DFT results

Formula	Symmetry	System	Functional	Average volume per atom [Å^3/atom]
MgHfN2	R-3m	P = 10 GPa	HSE06	10.6